Simulation summary

| Crystal | Space group | Method | Result |
|---|---|---|---|
| HfMn4Zr | No. 160 | r2SCAN | magnetisation μ_0M 0.53 T; spin polarisation P(E_F) 23 % |
| Cr3GaHfSe8 | No. 160 | r2SCAN | distance to the convex hull 8 meV per atom; crystal binding energy relative to isolated atoms 4.05 eV per atom; crystal density 5.86 g/cc; SOC-corrected formation energy -0.976 eV per atom |